First-principles data

Formula; Space group; System; Theory; Remark; Result
Fm-3m ThN(100) on Fd-3m MgAl2O4(100); -; -; r2SCAN+rVV10; this method failed a lab check: work of separation; work of separation 1.61 J/m^2
monolayer Cu2WS4 stacked on monolayer Bi2Se3; -; -; r2SCAN+rVV10; -; interface dipole barrier -0.026 eV
SrTiSiO5; C2/c, No. 15; Ti monovacancy; r2SCAN with HSE06 band edges; further charges may be stable; "(0/−4) transition level above the valence band 2.09 eV; (0/−4) transition level below the conduction band 2.43 eV"
Sc2Co2Ge; Immm, No. 71; -; r2SCAN; -; mean spins by Hirshfeld partitioning (Co) 0.96 μB
Ti4FeCo; P4/mmm; -; r2SCAN with spin–orbit coupling; -; "magnetocrystalline anisotropy constant 0.049 MJ/m³; magnetocrystalline anisotropy (MCA) 0.013 meV per magnetic atom"
ZrCoNiSi2; I-4m2, No. 119; -; r2SCAN with spin–orbit coupling; -; "magnetocrystalline anisotropy constant -0.017 MJ/m³; magnetocrystalline anisotropy (MCA) -0.0071 meV per magnetic atom"
Sr2ZrO4; Pbam; Nb on Zr's site, in the growth that favours it most; r2SCAN with HSE06 band edges; -; defect formation energy with EF halfway between the VBM and CBM -0.99 eV
Ti6IrIn; Pm-3, No. 200; recoil-free γ-ray resonance absorption by iridium-193; r2SCAN; -; "quadrupole splitting ΔEQ of Ir -0.02 mm/s; electric field gradient Vzz at Ir -0.128 ×10²¹ V/m²; η of the EFG at Ir 0.00"